{"formula": "CdAt2", "sg": "P-3m1", "xc": "HSE06+D3", "calculated electronic band gap [eV]": 2.20}
{"formula": "Pt8Sn", "sg": "I4/mmm", "case": "(001) surface, 7.9 Å film", "xc": "r²SCAN+SOC", "calculated electronic band gap [eV]": 0.00}